Q: What does r²SCAN give for ThCoGa [P-62m] (no spin)?
A: The bulk modulus is 118 GPa.

Task: estimate the r²SCAN+rVV10 result for K2SrCr2O8 [R-3m].
Answer: bulk modulus 51 GPa

Q: What does r²SCAN give for Ti3Nb3Ga2B [P-62m] (nonmagnetic calculation)?
A: The bulk modulus is 152 GPa.

Q: What does r²SCAN give for FeNiB [P4/mbm]?
A: The bulk modulus is 238 GPa.

Q: What does r²SCAN give for calcite (CaCO3)?
A: The bulk modulus is 83 GPa.
When it is measured, the bulk modulus is 73 GPa (calcite, equation of state).

Q: What does r²SCAN give for Y4In2O [I4/mmm]?
A: The bulk modulus is 72 GPa.

Task: estimate the PBE result for Gd2NbB6 [P6/mmm].
Answer: bulk modulus 192 GPa

Q: What does r²SCAN+rVV10 give for Rb2AlF5 [P4/mmm]?
A: The bulk modulus is 32 GPa.

Q: What does r²SCAN give for RuBeP [P4/nmm]?
A: The bulk modulus is 202 GPa.

Task: estimate the r²SCAN result for LaEuHf3N5 [R3m].
Answer: bulk modulus 197 GPa

Task: estimate the r²SCAN result for Ni2ZnP [Pmn21] (nonmagnetic calculation).
Answer: bulk modulus 149 GPa

Q: What does r²SCAN give for YIrPtSi2 [P4/nmm]?
A: The bulk modulus is 184 GPa.

Task: estimate the PBE result for NaAlH4 [Cmcm].
Answer: bulk modulus 9 GPa

Task: estimate the r²SCAN result for RbLi2YF6 [P21/m].
Answer: bulk modulus 56 GPa

Task: estimate the r²SCAN+rVV10 result for Cs2C7N10 [P1].
Answer: bulk modulus 24 GPa

Q: What does r²SCAN give for HgPd3S4 [Pm-3n]?
A: The bulk modulus is 112 GPa.

Q: What does r²SCAN give for YZnSn [P63/mmc]?
A: The bulk modulus is 71 GPa.

Task: estimate the r²SCAN result for CsCl-type HfCo (nonmagnetic calculation).
Answer: bulk modulus 176 GPa

Task: estimate the r²SCAN+rVV10 result for Eu4As2O [I4/mmm].
Answer: bulk modulus 59 GPa

Q: What does r²SCAN+rVV10 give for PrThSbTe [F-43m] (nonmagnetic calculation)?
A: The bulk modulus is 78 GPa.

Q: What does r²SCAN+rVV10 give for LiTaOCl4 [C2/m]?
A: The bulk modulus is 42 GPa.

Task: estimate the r²SCAN+rVV10 result for InAsF6 [R-3].
Answer: bulk modulus 25 GPa

Q: What does r²SCAN give for Pd2HgIn [P4/mmm]?
A: The bulk modulus is 128 GPa.

Q: What does r²SCAN give for WNi4Os3 [P-6m2]?
A: The bulk modulus is 304 GPa.

Q: What does r²SCAN give for PdF3 [R-3]?
A: The bulk modulus is 42 GPa.

Task: estimate the r²SCAN result for WRe2B [Pnma].
Answer: bulk modulus 373 GPa

Q: What does r²SCAN give for NbC [P-6m2]?
A: The bulk modulus is 277 GPa.
When NbC (Fm-3m) is measured, the bulk modulus is 307 GPa (initial value from lattice parameter compression, shock-based marker pressure scale, high-pressure X-ray diffraction).

Q: What does r²SCAN give for V3Cr3BP2 [P-62m] (nonmagnetic calculation)?
A: The bulk modulus is 254 GPa.

Q: What does r²SCAN+rVV10 give for LiCaBi [P63mc]?
A: The bulk modulus is 36 GPa.

Q: What does r²SCAN give for Rb3Pt4Tl3 [Cmmm]?
A: The bulk modulus is 46 GPa.

Task: estimate the r²SCAN result for La2Co3O9 [P-3m1].
Answer: bulk modulus 179 GPa

Q: What does r²SCAN give for ReOs6 [Pnma]?
A: The bulk modulus is 426 GPa.